* orthorhombic GeSn2SiO8 (Cmm2), in the HfSn2SiO8 lattice: DFT (LDA) calculated E_g (direct) 0.414 eV
* WSeTe (P63mc), +0.75% biaxial strain in the (0001) plane: HSE06@PBE calculated E_g (direct) 1.839 eV
* rock-salt NaF (Fm-3m), at 2 GPa: PBE+D3 calculated E_g (direct) 6.845 eV; vs experiment: NaF (rock-salt, Fm-3m) at ambient pressure: band gap = 12.0 eV (approximate)
* TiPtSi (F-43m), +1% uniaxial strain along [001], other dimensions held: B3LYP calculated E_g (direct) 2.957 eV